Calculated properties

ωB97X-D3(BJ) run on gaseous ScCl3(NHMe2)⁻, doublet, anion of: trichloro(dimethylamine)scandium finished: shortest centre–ligand Sc–Cl bond distance = 2.420 Å, maximum centre-to-ligand Sc–Cl distance = 2.478 Å, Sc–N separation = 2.390 Å, smallest Cl–Sc–Cl valence angle = 109 degrees, largest angle subtended at Sc by two Cl atoms = 137 degrees, smallest Cl–Sc–N valence angle = 80 degrees
PBE0-D3(BJ) run on gaseous ScCl3(OH2) finished: d_min(Sc-Cl), central atom to ligand = 2.284 Å, maximum Sc-Cl distance between the central atom and its ligands = 2.300 Å, d(Sc-O), centre to ligand = 2.178 Å, partial charge on the central Sc from IAO population analysis = 1.26 e, QTAIM charge on the central Sc = 2.02 e